First-principles data

the aqueous half-reaction [MoO2Cl(OH)2]²⁻ + H2O + H⁺ + e⁻ ⇌ [MoCl(OH)5]²⁻
functional: ωB97M-V/SMD//B3LYP-D4 with 12 explicit outer waters
remark: the method's mean absolute error on like measurements is 0.19 V
E°_red (vs. SHE): 0.13 V

aqueous half-reaction [VOCl(OH)(H2O)2] + e⁻ ⇌ [VCl(OH)3(H2O)]⁻
functional: r²SCAN-D4/SMD//B3LYP-D4 with no outer waters and a literature proton hydration energy
remark: the same calculation in ωB97M-V/SMD missed its lab check; the method's mean absolute error on like measurements is 0.26 V
E°_red (vs. SHE): -0.38 V

cathodic half-reaction converting [CoCl₂(H₂O)₄]⁺ to neutral [CoCl₂(H₂O)₄] in aqueous media
functional: r²SCAN-D4/SMD//B3LYP-D4 with no outer waters and a literature proton hydration energy
remark: the same calculation in ωB97M-V/SMD missed its lab check; the method's mean absolute error on like measurements is 0.26 V; a closed shell was kept, though an open one is lower
E°_red (vs. SHE): 1.38 V

aqueous half-reaction [CrCl(H2O)5]²⁺ + e⁻ ⇌ [CrCl(H2O)4]⁺ + H2O
functional: ωB97M-V/SMD//B3LYP-D4 with no outer waters and a literature proton hydration energy
remark: this method missed its lab check; the method's mean absolute error on like measurements is 0.49 V
E°_red (vs. SHE): 0.39 V

the aqueous half-reaction [Co(C2H3N3)(H2O)5]³⁺ + e⁻ ⇌ [Co(C2H3N3)(H2O)5]²⁺, ligand, in any protonation state: 1,2,4-triazole
functional: r²SCAN-D4/SMD//B3LYP-D4 with no outer waters and a literature proton hydration energy
remark: the same calculation in ωB97M-V/SMD missed its lab check; the method's mean absolute error on like measurements is 0.26 V
E°_red (vs. SHE): 1.72 V

aqueous half-reaction [VOF4(H2O)]⁻ + e⁻ ⇌ [VOF4]²⁻ + H2O
functional: r²SCAN-D4/SMD//B3LYP-D4 with no outer waters and a literature proton hydration energy
remark: the same calculation in ωB97M-V/SMD missed its lab check; the method's mean absolute error on like measurements is 0.26 V
E°_red (vs. SHE): -0.11 V

aqueous half-reaction [Co(C2H3O2)(H2O)5]²⁺ + e⁻ ⇌ [Co(C2H3O2)(H2O)5]⁺, ligand, in any protonation state: acetate
functional: ωB97M-V/SMD//B3LYP-D4 with no outer waters and a literature proton hydration energy
remark: this method missed its lab check; the method's mean absolute error on like measurements is 0.49 V
E°_red (vs. SHE): 2.32 V

aqueous half-reaction [Fe(NO3)(H2O)5]²⁺ + e⁻ ⇌ [Fe(NO3)(H2O)5]⁺, ligand, in any protonation state: nitrate
functional: PBE0-D3(BJ)/SMD//B3LYP-D4 with no outer waters and a literature proton hydration energy
remark: the same calculation in ωB97M-V/SMD missed its lab check; the method's mean absolute error on like measurements is 0.38 V
E°_red (vs. SHE): 1.51 V

2-electron reduction of [AuCl₂(H₂O)₂]⁺ to [AuCl₂]⁻ and 2 H₂O in aqueous solution
functional: r²SCAN-D4/SMD//B3LYP-D4 with no outer waters and a literature proton hydration energy
remark: the same calculation in ωB97M-V/SMD missed its lab check; the method's mean absolute error on like measurements is 0.26 V
E°_red (vs. SHE): 1.47 V

aqueous half-reaction [Fe(CN)4(H2O)2]⁻ + e⁻ ⇌ [Fe(CN)4(H2O)2]²⁻, ligand, in any protonation state: cyanide
functional: PBE0-D3(BJ)/SMD//B3LYP-D4 with no outer waters and a literature proton hydration energy
remark: the same calculation in ωB97M-V/SMD missed its lab check; the method's mean absolute error on like measurements is 0.38 V; a species may have a lower form
E°_red (vs. SHE): 0.17 V

aqueous half-reaction [Sn(C2O4)(OH)2(H2O)2] + 2 e⁻ ⇌ [Sn(C2O4)(OH)2]²⁻ + 2 H2O, ligand, in any protonation state: oxalate
functional: DLPNO-CCSD(T)/CBS//B3LYP-D4 plus ωB97M-V/SMD solvation with no outer waters and a literature proton hydration energy
remark: the same calculation in ωB97M-V/SMD missed its lab check; the method's mean absolute error on like measurements is 0.29 V
E°_red (vs. SHE): -0.22 V

aqueous half-reaction [Fe(OH)4]⁻ + e⁻ ⇌ [Fe(OH)4]²⁻
functional: ωB97M-V/SMD//B3LYP-D4 with no outer waters and a literature proton hydration energy
remark: this method missed its lab check; the method's mean absolute error on like measurements is 0.49 V
E°_red (vs. SHE): -0.85 V

aqueous half-reaction [Co(C2H8N2)(H2O)4]³⁺ + e⁻ ⇌ [Co(C2H8N2)(H2O)4]²⁺, ligand, in any protonation state: ethylenediamine
functional: LC-ωPBE-D3(BJ)/SMD//B3LYP-D4 with no outer waters and a literature proton hydration energy
remark: the same calculation in ωB97M-V/SMD missed its lab check; the method's mean absolute error on like measurements is 0.44 V
E°_red (vs. SHE): 1.69 V

the aqueous half-reaction [Ce(C2H4O2)(OH)(H2O)7]³⁺ + e⁻ ⇌ [Ce(C2H3O2)(H2O)7]²⁺ + H2O, ligand, in any protonation state: acetate
functional: PBE0-D3(BJ)/SMD//B3LYP-D4 with no outer waters and a literature proton hydration energy
remark: the same calculation in ωB97M-V/SMD missed its lab check; the method's mean absolute error on like measurements is 0.38 V
E°_red (vs. SHE): 2.33 V

the aqueous half-reaction [VOF2(HF)(H2O)2]⁺ + e⁻ ⇌ [VF3(OH)(H2O)2]
functional: ωB97M-V/C-PCM//B3LYP-D4 with no outer waters and a literature proton hydration energy
remark: the same calculation in ωB97M-V/SMD missed its lab check
E°_red (vs. SHE): 2.36 V

aqueous [Ge(OH)₅]⁻/[Ge(OH)₃]⁻ redox couple (reduction consumes 2 H⁺ and 2 e⁻ and releases 2 H₂O)
functional: ωB97M-V/SMD//B3LYP-D4 with 12 explicit outer waters
remark: the method's mean absolute error on like measurements is 0.19 V
E°_red (vs. SHE): -0.27 V